First-principles data

| compound | space group | case | method | remark | result |
|---|---|---|---|---|---|
| D022 tantalum trialuminide | - | - | PBE | - | elastic tensor component C13 56.10 GPa; elastic tensor component C33 276.0 GPa; elastic tensor component C44 103.5 GPa; Voigt-Reuss-Hill Poisson ratio ν_VRH 0.189; longitudinal sound velocity vl (polycrystalline) 6.298 km/s; transverse acoustic velocity vT in polycrystalline form 3.901 km/s |
| La5AgPb3 | P6_3/mcm, No. 193 | +1.6% equibiaxial strain in (10-10) | PBE | doubtful | average DOS within approximately ±0.4 eV of the Fermi level 1.014 states/eV per atom |
| NiGeSe2 | P4mm, No. 99 | - | rVV10 | - | volume per atom 22.1 Å^3/atom |
| CsLuS2O8 | C2/m, No. 12 | - | PBE | - | volume per atom 18.7 Å^3/atom |